Computed values

Crystal & Space group & System & Theory & Remark & Work function [eV] \\
\hline
Ti2Co3Ga & P-3m1 & (10-10) surface, 7.1 Å film & r2SCAN+rVV10 & doubtful & 4.17 \\